When the (100) face of tetragonal Ni2PdFe2 (P4/mbm) (slab thickness = 10.1 Å) is calculated with PBEsol, the electronic density of states near the Fermi level (within about 0.2 eV) is 0.885 states/eV per atom, the degree of spin polarisation around EF is -64.37 % and the largest local magnetic moment (spin contribution) is 2.974 μB.
We ran MS-B86bl on the (0001) surface of MoPd2 (R-3m) (13.5 Å film) and found that its electronic density of states near the Fermi level (within about 0.2 eV) is 1.054 states/eV per atom.
We ran r²SCAN+rVV10 on the (001) face of orthorhombic MnCrV3 (Cmcm) (slab thickness = 8.1 Å) and found that its electronic density of states near the Fermi level (within about 0.2 eV) is 0.830 states/eV per atom.
When a (10-11)-oriented film of AlFe3Ge (film thickness ~8 Å, plane indexed on the ordered lattice) is calculated with r2SCAN, the electronic density of states near the Fermi level (within about 0.2 eV) is 0.612 states/eV per atom, the degree of spin polarisation around EF is -32.14 % and the largest local magnetic moment (spin contribution) is 2.733 μB.
When monoclinic Zr2SSe2Te (Cm) is calculated with rev-vdW-DF2, the electronic density of states near the Fermi level (within about 0.2 eV) is 0.098 states/eV per atom.
We ran LDA on tetragonal SnGe2 (I41/amd) and found that its electronic density of states near the Fermi level (within about 0.2 eV) is 0.092 states/eV per atom.
When the (11-20) face of trigonal CoFe4Mn (P3m1) (slab thickness = 4.9 Å) is calculated with PBEsol (remark: doubtful: the cells may differ in a second way, such as a distortion that only some of them made, so their differences needn't come from the stated change), the electronic density of states near the Fermi level (within about 0.2 eV) is 1.102 states/eV per atom, the degree of spin polarisation around EF is -25.07 % and the largest local magnetic moment (spin contribution) is 2.916 μB.
When tetragonal ScY4Se4 (I4/m) is calculated with PBEsol, the electronic density of states near the Fermi level (within about 0.2 eV) is 0.681 states/eV per atom, the modulus of rigidity (Hill average) is 32.64 GPa, the polycrystalline Young's modulus (Hill) is 85.58 GPa, the stiffness matrix element C11 is 131.4 GPa, the stiffness matrix element C12 is 59.48 GPa and the stiffness matrix element C13 is 27.03 GPa.
When the (10-10) surface of PtCu2 (P-3m1) (11.6 Å film) is calculated with HSE06, the electronic density of states near the Fermi level (within about 0.2 eV) is 0.319 states/eV per atom.
We ran r2SCAN on the (101) face of tetragonal AgPtZr4 (P4/mmm) (slab thickness = 9.5 Å) and found that its electronic density of states near the Fermi level (within about 0.2 eV) is 0.798 states/eV per atom.
We ran PBEsol on the (100) surface of CaMgGa2Al (I-4m2) (6.4 Å film) and found that its electronic density of states near the Fermi level (within about 0.2 eV) is 0.681 states/eV per atom.
When the (110) surface of Ba2Cd (I4/mmm) (17.8 Å film) is calculated with HSE06, the electronic density of states near the Fermi level (within about 0.2 eV) is 0.917 states/eV per atom.
We ran PBEsol on the (10-10) surface of MnCo (P-3m1) (4.2 Å film) (remark: doubtful) and found that its electronic density of states near the Fermi level (within about 0.2 eV) is 1.431 states/eV per atom, its degree of spin polarisation around EF is -14.30 % and its largest local magnetic moment (spin contribution) is 2.021 μB.
We ran r2SCAN on a (11-20)-oriented film of AlGaZn2Zr2 (~8 Å thick, outermost Al replaced by Sn) and found that its electronic density of states near the Fermi level (within about 0.2 eV) is 0.474 states/eV per atom.
We ran PBEsol on the (100) face of tetragonal In2MgSr2 (P4/mbm) (slab thickness = 7.9 Å) and found that its electronic density of states near the Fermi level (within about 0.2 eV) is 0.882 states/eV per atom.
We ran PBEsol on the (100) face of tetragonal AlZn2Sc2 (P4/mbm) (slab thickness = 6.7 Å) (remark: doubtful) and found that its electronic density of states near the Fermi level (within about 0.2 eV) is 0.965 states/eV per atom.